reaction Cu(hfac)(cod)* + O* → Cu(cod)* + CF3C(O)2CHC(CF3)O* on Cu(111), cod: 1,5-cyclooctadiene, hfac: hexafluoroacetylacetonate by rev-vdW-DF2 (remark: the saddle is only one stage's, and another may be higher; DFT didn't follow the whole path) => r(Cu···O) of the scissile bond in the transition structure 2.04 Å, transition-state C–O distance for the bond being formed 1.87 Å, modulus of the imaginary harmonic frequency of the transition structure on a rigid slab 262 cm-1, net Bader charge of the adsorbate at the transition state -1.34 e, ZPE difference between transition state and initial state -0.06 eV